crystal, space group, method, remark, energy of formation [eV per atom]
Ag2PdSn, F-43m, DFT (PBEsol), -, -0.20
BeZnSe2, P3m1, DFT-LDA, doubtful: it includes the strain energy of another functional's geometry, -0.62